First-principles data

monoclinic Ta$_{4}$Nb$_{2}$C$_{5}$ [C2/m] by r2SCAN -> shear modulus 179 GPa, modulus of elasticity 440 GPa
monoclinic Ir$_{8}$As$_{23}$N [Pm] by r2SCAN -> shear modulus 92 GPa, modulus of elasticity 227 GPa
La$_{3}$Al$_{5}$O$_{12}$ garnet by r2SCAN -> shear modulus 95 GPa, modulus of elasticity 240 GPa
tetragonal Cs$_{2}$K$_{2}$TeO$_{5}$ [P4$_{2}$/mnm] by r2SCAN -> shear modulus 18 GPa, modulus of elasticity 48 GPa
cubic Y$_{2}$V$_{2}$O$_{7}$ [Fd$\bar{3}$m] by r2SCAN+U -> shear modulus 97 GPa, modulus of elasticity 253 GPa
hexagonal V$_{36}$Rh$_{17}$IrC$_{18}$ [P$\bar{6}$m2] by r2SCAN -> shear modulus 115 GPa, modulus of elasticity 301 GPa
YAu2Si2 [I4/mmm] by LDA -> shear modulus 51 GPa, modulus of elasticity 137 GPa
Na4(AsO4)(OH) [Pnma] by r2SCAN+rVV10 -> shear modulus 31 GPa, modulus of elasticity 78 GPa